Simulation summary

NbWTi2O8 (Pmmm)
functional: LDA
density of states within about 0.4 eV of the Fermi level: 0.551 states/eV per atom